Simulation summary

crystal & system & functional & remark & per-cell infrared absorption intensity for light polarized normal to the surface [km/mol] \\
\hline
amorphous HfO2 with 6.7 OH per nm² & band of the bend of OH bonded to two Hf (the highest in wavenumber of 5 such; one mode per cell) at the reacting site after the step O-H* + O-HfCl3* → (O)2HfCl2* + HCl (earlier: HfCl4 binds at O-H and loses Cl as HCl), 1.2 nm² cell & DFT-PBEsol & not checked against measurements; one small patch, and a learned potential made the glass; the product may have lower forms & 41 \\